First-principles data

Formula, System, Method, Shortest Ta-Ru distance from the solute [Å], Shortest Ta-Al distance from the solute [Å], Voronoi volume of the Ta solute [Å³]
Ta substituting for Ru at the Σ5 (310)[001] symmetric tilt grain boundary in CsCl-type RuAl, "most stable site, one solute atom per 0.84 nm²", DFT-r2SCAN, 2.49, 2.62, 15.9